DFT results

With DFT (PBEsol), we obtain for zinc-blende ZnS (ε_[110] = +1%, uniaxial) (remark: doubtful) a stress along the uniaxial loading direction (positive for tension) of 0.751 GPa.
With DFT-LDA, we obtain for NiAs-type SnCu (P63/mmc) (+1% uniaxial strain along [0001]) (remark: doubtful) a stress along the uniaxial loading direction (positive for tension) of 1.185 GPa.